Task: estimate the r²SCAN result for ThPt2Si2 (Immm) (under -1.2% of biaxial strain in the (100) plane).
Answer: mean density of states in a window of roughly ±0.4 eV centred on E$_{F}$ 0.471 states/eV per atom

Task: estimate the rev-vdW-DF2 result for the Sb$_{Te}$ defect (next to 3 Ta) in TaWTe$_{4}$ (P-6m2, hexagonal) (Sb doping level: 6.25%) (remark: doubtful: the average over energy may be far from the value at the Fermi level itself, and can even change the other way).
Answer: mean density of states in a window of roughly ±0.4 eV centred on E$_{F}$ 0.471 states/eV per atom

Task: estimate the PBE+D3(BJ) result for Au2Hg6S3O (Pmm2).
Answer: mean density of states in a window of roughly ±0.4 eV centred on E$_{F}$ 0.369 states/eV per atom

Q: What does LAK give for the Sb$_{Ge}$ defect in Pd$_{2}$GeSi (Pmn2$_{1}$, orthorhombic) (25% Sb-doped, at a (010) biaxial strain of -3% (ordered structure's axes))?
A: The mean density of states in a window of roughly ±0.4 eV centred on E$_{F}$ is 0.265 states/eV per atom.

Task: estimate the GGA-PBEsol result for HfN (I4/mmm) (under -1% of biaxial strain in the (001) plane).
Answer: mean density of states in a window of roughly ±0.4 eV centred on E$_{F}$ 0.284 states/eV per atom

Task: estimate the GGA-PBEsol result for a neutral Al vacancy (site 4 of 8) in Ti3TaAl8 (Imm2) (24-atom cell).
Answer: mean density of states in a window of roughly ±0.4 eV centred on E$_{F}$ 0.506 states/eV per atom

Task: estimate the GGA-PBEsol result for Cl substituting for N (site 2 of 2) in Hf5CN4 (Immm) (25% Cl).
Answer: mean density of states in a window of roughly ±0.4 eV centred on E$_{F}$ 0.412 states/eV per atom

Q: What does GGA-PBEsol give for Au$_{2}$AgSn$_{3}$ (P-6m2, hexagonal)?
A: The mean density of states in a window of roughly ±0.4 eV centred on E$_{F}$ is 0.340 states/eV per atom.

Task: estimate the GGA-PBEsol result for the Al$_{Pt}$ defect (site 2 of 3) in PdPtTe$_{2}$ (Pm, monoclinic) (Al doping level: 12.5%).
Answer: mean density of states in a window of roughly ±0.4 eV centred on E$_{F}$ 0.263 states/eV per atom

Task: estimate the BLYP result for PdSe (P6$_{3}$/mmc, hexagonal).
Answer: mean density of states in a window of roughly ±0.4 eV centred on E$_{F}$ 0.553 states/eV per atom

Task: estimate the GGA-PBEsol result for LiSnTeSe (R3m, rhombohedral).
Answer: mean density of states in a window of roughly ±0.4 eV centred on E$_{F}$ 0.349 states/eV per atom

Q: What does r²SCAN give for the Ga$_{Sn}$ defect in Cd$_{2}$SnS$_{2}$Se (I4mm, tetragonal) (1 out of 5) (remark: doubtful: this method may have relaxed the cell to another structure than the given one)?
A: The mean density of states in a window of roughly ±0.4 eV centred on E$_{F}$ is 0.085 states/eV per atom.

Task: estimate the r²SCAN result for the Ru$_{Co}$ defect (next to 12 Co) in FeCo$_{3}$ (P4/mmm, tetragonal) (1 out of 24).
Answer: mean density of states in a window of roughly ±0.4 eV centred on E$_{F}$ 0.726 states/eV per atom, spin polarization around the Fermi energy -61.22 %, net μ$_{spin}$ per cell 65.37 μ_B and maximum site-projected spin moment 2.918 μ_B

Q: What does RPBE give for the V$_{Nb}^{×}$ defect in NbCo$_{2}$ (Fd-3m, cubic) (supercell of 24 atoms)?
A: The mean density of states in a window of roughly ±0.4 eV centred on E$_{F}$ is 1.424 states/eV per atom, the spin polarization around the Fermi energy is -4.17 %, the net μ$_{spin}$ per cell is 1.615 μ_B and the maximum site-projected spin moment is 0.186 μ_B.

Task: estimate the PBE+D3(BJ) result for the As$_{S}$ defect (next to 3 Zr) in ZrMoS$_{4}$ (P-6m2, hexagonal) (As doping level: 6.25%).
Answer: mean density of states in a window of roughly ±0.4 eV centred on E$_{F}$ 0.302 states/eV per atom

Task: estimate the LAK result for NbWS$_{2}$Se$_{2}$ (P-6m2, hexagonal).
Answer: mean density of states in a window of roughly ±0.4 eV centred on E$_{F}$ 0.352 states/eV per atom